Calculations on BN [F-43m] (-2% biaxial strain in the (001) plane) with LDA yield a mean electron effective mass of 0.38 electron masses.
With PBE, we obtain for ZnO [F-43m] a mean electron effective mass of 0.12 electron masses. Experimentally, ZnO (P63mc) has an electron mass of 0.25 m_e (bare mass, polaron effect removed, cyclotron resonance).
With PBEsol+D3, we obtain for NaCl-type strontia ((111)-plane biaxial strain: +0.5%) a mean electron effective mass of 0.48 electron masses. Measurements on unstrained SrO (Fm-3m) find an electron mass of 0.77 m_e (polaron, Hall mobility).
Calculations on ScYGaN3 [P3m1] with PBE yield a mean electron effective mass of 0.36 electron masses.
With GLLB-SC, we obtain for K2Te [Fm-3m] a mean electron effective mass of 0.37 electron masses.
With r2SCAN, we obtain for vacancy-ordered double perovskite cesium hexachlorostannate(IV) [Fm-3m, no. 225] ((001)-plane biaxial strain: -0.5%) a mean electron effective mass of 0.60 electron masses.
With vdW-DF-cx, we obtain for tetragonal rutile stannic oxide (at p = 3 GPa) a mean electron effective mass of 0.13 electron masses. Experimentally, SnO2 (P42/mnm) at ambient pressure has an electron mass of 0.3 m_e (density-of-states).
Calculations on cubic aluminium phosphide (ε_[001] = -2%, uniaxial) with GLLB-SC (remark: doubtful: the result may have an error that comes from the set-up or the analysis) yield a mean electron effective mass of 0.35 electron masses.
Calculations on cubic boron monoarsenide [F-43m, no. 216] ((111)-plane biaxial strain: -1.6%) with optB88-vdW yield a mean electron effective mass of 0.31 electron masses.
Calculations on RbLi3I4 [Pm-3m, No. 221] with LDA yield a mean electron effective mass of 0.31 electron masses.
With revPBE, we obtain for O3-NaRhO$_{2}$ [R-3m, no. 166] a mean electron effective mass of 0.91 electron masses.
Calculations on trigonal YAlN$_{2}$ [P3m1, no. 156] (+2% (0001) biaxial strain, out-of-plane dimension fixed) with PBEsol yield a mean electron effective mass of 0.23 electron masses.
Calculations on tetragonal GaAl$_{2}$P$_{3}$ [I-4m2, no. 119] (ε_[001] = +0.8%, uniaxial) with PBEsol yield a mean electron effective mass of 0.33 electron masses.
With PBEsol, we obtain for rocksalt barium sulphide [Fm-3m, no. 225] ((001)-plane biaxial strain: +1%) (remark: doubtful) a mean electron effective mass of 0.42 electron masses.
With SCAN, we obtain for trigonal LuYO$_{3}$ [P3m1, no. 156] a mean electron effective mass of 0.80 electron masses.
With PBE, we obtain for wurtzite AlN [P63mc] (+1% biaxial strain in the (0001) plane) a mean electron effective mass of 0.29 electron masses.
Calculations on Ba2AlGaSi2H2 [Cm] with PBEsol (remark: doubtful) yield a mean electron effective mass of 0.27 electron masses.
Calculations on zincblende SiGe [F-43m, no. 216] ((001)-plane biaxial strain: +1%) with PBEsol yield a mean electron effective mass of 0.28 electron masses.
With PBE, we obtain for zinc-blende GaP [F-43m] (remark: doubtful) a mean electron effective mass of 0.10 electron masses. Measurements on it find an electron mass of 0.35 m_e (298 K).
Calculations on antifluorite Li2Se [Fm-3m] (at 8 GPa) with WC yield a mean electron effective mass of 0.34 electron masses.
With mBJ, we obtain for trigonal ZnSiN$_{2}$ (zinc silicon nitride) [P3m1, no. 156] a mean electron effective mass of 0.30 electron masses.
Calculations on hexagonal Li$_{3}$As (trilithium arsenide) [P6$_{3}$/mmc, no. 194] with TASK yield a mean electron effective mass of 0.31 electron masses.
Calculations on LiAsO3 [R-3c] with PBEsol yield a mean electron effective mass of 0.41 electron masses.
Calculations on zincblende zinc(II) selenide [F-43m, no. 216] ((001)-plane biaxial strain: -0.75%) with AM05 yield a mean electron effective mass of 0.10 electron masses. In the lab, unstrained ZnSe (zincblende, F-43m) shows an electron mass of 0.17 m_e (300 K, density-of-states).
Calculations on orthorhombic NaNO$_{2}$ (sodium nitrite) [Imm2, no. 44] ((010)-plane biaxial strain: -1%) with PBEsol yield a mean electron effective mass of 2.81 electron masses.
Calculations on zincblende carborundum with MS2 yield a mean electron effective mass of 0.29 electron masses. Experiment gives SiC (F-43m) an electron mass of 0.345 m_e (cubic, average mass at X valley).
With PBEsol, we obtain for tetragonal La$_{2}$O$_{2}$Te (lanthanum oxytelluride) [I4/mmm, no. 139] (+4.5% (001) biaxial strain, out-of-plane dimension fixed) (remark: doubtful) a mean electron effective mass of 1.77 electron masses.
Calculations on rocksalt calcium monoselenide [Fm-3m, no. 225] with r2SCAN yield a mean electron effective mass of 0.40 electron masses.
Calculations on wurtzite BeO [P63mc] with LDA yield a mean electron effective mass of 0.66 electron masses.
Calculations on cubic Na$_{7}$LiSe$_{4}$ [P-43m, no. 215] with PBEsol yield a mean electron effective mass of 0.23 electron masses.
With PBEsol, we obtain for wurtzite germanium carbide [P6$_{3}$mc, no. 186] (at p = 1.5 GPa) a mean electron effective mass of 0.33 electron masses.
Calculations on Li2O [Fm-3m] (+2% biaxial strain in the (001) plane, other dimensions held) with mBJ yield a mean electron effective mass of 0.79 electron masses.